Within r2SCAN, MoSi2 (space group Fddd) is found to have a magnetic moment per atom of 0.00 μ_B/atom. Within HSE (33% exact exchange) with PBEsol spin-orbit shift, AlSb–GaSb alloy (30% GaSb) doped with Be to 10^20.35 cm⁻³, grown at 700 °C, anion share 0.6 and a hydrogen partial pressure of 10^−3 bar, with a post-growth anneal at 350 °C is found to have an acceptor transition level relative to the VBM of 0.0242 eV. Within r2SCAN+rVV10, FeB-type PtY (space group Pnma) is found to have a magnetic moment per atom of 0.00 μ_B/atom. Within r2SCAN, a (100) slab of Cu2Ca3Si2 (space group C2/m) is found to have an E_surf of 0.49 J/m². Within PBE, NbN on nitride planes Al·Al·Al·Al·Ga·Al·Ga·Al·Ga·Al on GaN at −2.4% strain, In in channel plane 2 (remark: planes in order from the GaN) is found to have a sheet electron density of 11.9 10¹²/cm², a φ_b,mean of 1.54 eV, a minimum nitride-plane buckling Δz_min of 0.61 Å, a 2DEG depth of 3.84 Å and an energy spacing of the quantised sub-bands of 1.03 eV. Within G₀W₀@r2SCAN, Ag3RhCl6 (space group R3) (start: r²SCAN) is found to have a min. E_g^dir (G0W0, r2SCAN start) of 3.12 eV and a difference between the direct and fundamental band gaps (G0W0 from r2SCAN) of 0.06 eV. Within r2SCAN, Hg2Ti2O (space group P-3m1) is found to have a mass density of 10.78 g/cc, a formation energy with respect to competing phases of 98 meV atom⁻¹, a cohesive energy (E_coh) of 3.72 eV per atom and a DOS at the Fermi level of 0.29 per eV per atom. AlZn2CuTe4 (space group Pnma) was studied in HSE06, where its calculated band gap E_g equals 2.22 eV.